Calculated properties

Within OFR2, Ta2CoRu5 in I4/mmm (at 6 GPa) is found to have a density of states within about 0.2 eV of the Fermi level of 1.059 states/eV per atom.
Within DFT-PBEsol, Mo₂RuNi in Pmmm is found to have a Poisson's ratio (Hill average) of 0.325, a longitudinal speed of sound in a polycrystal of 6.324 km/s, a transverse speed of sound in a polycrystal of 3.218 km/s and an elastic Debye temperature of 449.9 K.
L12 Pt₃Al (biaxial ε_∥ = +1.6%, (110) plane) was studied in HISS+SOC, where its density of states within about 0.2 eV of the Fermi level equals 0.466 states/eV per atom, its mean Fermi velocity equals 4.353 10⁵ m/s, its energy relative to the unstrained cell equals 9.487 meV/atom and its mean in-plane stress, positive in tension equals 6.802 GPa.
Within DFT-PBEsol, Mg4SiGeO8 in F-43m is found to have a mean electronic relative permittivity of 3.270, a long-wavelength refractive index (mean over directions) of 1.808 and a birefringence (extraordinary less ordinary index) of 0.000.